Formula  Space group  Case  Theory  Magnetic moment per atom [μB per atom]
NaMoAl2F6  Fm-3m  using the NaMoTl2F6 cell parameters  DFT-PBEsol  0.30
Mn4Rh4BiSb3  P-43m  -  DFT-HSE06  1.32
YCoSi  P4/nmm  -  DFT-r2SCAN  0.09
UCdNAs  R-3m  -  DFT-r2SCAN  0.33